B3 AlAs ((111)-plane biaxial strain: +1.6%) was studied in PBEsol, where its electron band mass equals 0.32 m₀. When unstrained AlAs (F-43m) is measured, the electron mass is 0.35 m_e (density-of-states, approximate). Within r2SCAN, cubic Ir2 P1 [Fm-3m] is found to have an electrical resistivity at 300 K of 3.8 μΩ cm.